At the MACE-MPA-0 (machine-learned potential) level, BaRu2Sn (space group R-3m) shows a formation energy of 0.04 eV per atom.
At the DFT-PBEsol level, Pt<sub>9</sub>Al<sub>2</sub>In (space group P-3m1, #164) shows an elastic stiffness c33 of 396.8 GPa, an elastic stiffness c44 of 81.10 GPa, a ν (Hill average) of 0.334, a longitudinal sound speed in the polycrystalline material of 4.545 km s⁻¹, a transverse acoustic velocity v<sub>T</sub> in polycrystalline form of 2.268 km s⁻¹ and a Debye temperature from elastic wave velocities of 307.0 K.
At the DFT (r2SCAN) level, Rb<sub>3</sub>K<sub>3</sub>TeS<sub>2</sub>Se<sub>3</sub> (space group R3, #146) (+1.5% uniaxial strain along [1-100], other dimensions held) shows a wavenumber of the lowest-lying optical phonon at the Brillouin zone centre (negative if imaginary) of 41.75 cm^-1.
According to r2SCAN+SOC, FeNbO<sub>4</sub> (space group Pnc2, #30) (remark: not the ground state) has a maximum local spin moment of 4.143 μ_B and a maximum magnitude of the site-projected orbital moment of 0.013 μ_B.
At the DFT (LDA) level, CsSrCO<sub>3</sub>F (space group P-6m2, #187) (remark: doubtful: it includes the strain energy of another functional's geometry) shows a formation energy of -2.68 eV per atom.
At the DFT (r2SCAN) level, Rb<sub>2</sub>VCl<sub>3</sub>F (space group Immm, #71) (remark: not the ground state) shows a net magnetic moment μ of 0.43 Bohr magnetons per atom.
According to DFT (r2SCAN), AgHfPd<sub>2</sub> (space group P4/mmm, #123) has an ab-plane ρ × λ of 13.32 10⁻¹⁶ Ω m² and a c-axis resistivity–mean free path product of 18.06 10⁻¹⁶ Ω m².
According to hybrid DFT (HSE06), ZnWSe<sub>4</sub> (space group C2/c, #15) (at 3 GPa) has a calculated energy band gap of 0.00 eV.
At the WC level, cubic CaF<sub>2</sub> shows a calculated energy band gap of 7.31 eV. Measurements on it find a band gap of 12.6 eV.
At the r2SCAN+SOC level, Ag<sub>2</sub>Au<sub>4</sub>In (space group Cm, #8) shows a formation energy of -0.11 eV per atom.
According to DFT-PBEsol, Ag<sub>2</sub>Hf<sub>2</sub>NbPO<sub>10</sub> (space group C2, #5) (remark: doubtful: the cell and its end members may not have kept one structure) has a mixing enthalpy with respect to C2/c AgHfPO<sub>5</sub> and C2/c AgHfNbO<sub>5</sub> of 10.03 meV atom⁻¹.
According to DFT-PBEsol, Zr<sub>2</sub>VRh (space group P4/mmm, #123) has an elastic stiffness c13 of 116.8 GPa, an elastic stiffness c33 of 230.9 GPa, an elastic stiffness c44 of 61.30 GPa and a ν (Hill average) of 0.377.
At the DFT (r2SCAN) level, WPt (space group P-1, #2) shows a formation energy of -0.16 eV per atom.
At the DFT (r2SCAN) level, TiZrCu (space group I4mm, #107) shows a V/N of 17.2 Å³/atom.
At the DFT-PBEsol level, Ga<sub>4</sub>Sn<sub>2</sub>TeS (space group I-4, #82) shows a wavenumber of the lowest-lying optical phonon at the Brillouin zone centre (negative if imaginary) of 48.16 cm^-1.
According to DFT-PBEsol, TiAl (space group Pmma) (remark: without LO-TO splitting) has an ω<sub>max</sub>(Γ) of 326 cm^-1.
At the DFT (r2SCAN) level, Ta<sub>2</sub>TiSi<sub>3</sub>C<sub>6</sub> (space group P3m1, #156) (+3.6% shear strain between [0001] and [11-20]) shows an average nearest-neighbour interatomic distance of 1.953 Å, a shortest Si nearest-neighbour distance of 1.919 Å and a maximum distance from Si to its first-shell neighbors of 1.948 Å.
According to r2SCAN+rVV10, PbS (space group P4/nmm, #129) has a calculated energy band gap of 0.84 eV. As measured, PbS (phase not stated) has a band gap of 0.41 eV (direct, bulk).
According to HISS, zinc-blende BeO has a calculated minimum direct band gap of 10.97 eV. Experiment gives BeO (P63mc) a band gap of 10.6 eV.
At the N12 level, Cd<sub>2</sub>HgSSe<sub>2</sub> (space group P3m1, #156) (remark: without LO-TO splitting) shows an ω<sub>max</sub>(Γ) of 243 cm^-1.
According to OFR2, ZrW (space group Fd-3m, #227) has a V/N of 18.1 Å³/atom.
According to DFT (r2SCAN), BaZrSb<sub>2</sub>O<sub>8</sub> (space group P-3m1, #164) has a wavenumber of the lowest-lying optical phonon at the Brillouin zone centre (negative if imaginary) of -64.29 cm^-1, a direction-averaged optical dielectric constant of 3.347, a long-wavelength refractive index n<sub>∞</sub> averaged over polarisation directions of 1.829 and a signed birefringence (n<sub>ε</sub> − n<sub>ω</sub>) of -0.024.
At the OFR2 level, CrMn<sub>2</sub>Pd (space group Fm-3m, #225) (remark: doubtful) shows a V/N of 13.8 Å³/atom.
According to rSCAN, Co<sub>4</sub>HfNbSi<sub>4</sub> (space group Cmmm, #65) (+0.8% uniaxial strain along [100]) has a calculated energy band gap of 0.00 eV.